TlCeMgCl6 (space group P-31c) was studied in hybrid DFT (HSE06), where its theoretical least direct gap equals 4.84 eV. Hg$_2$K$_2$TeO$_6$ (space group C2/m, #12) was studied in hybrid DFT (HSE06), where its theoretical least direct gap equals 1.98 eV, its theoretical band gap with spin-orbit coupling equals 1.95 eV and its theoretical least direct gap with spin-orbit coupling equals 1.95 eV.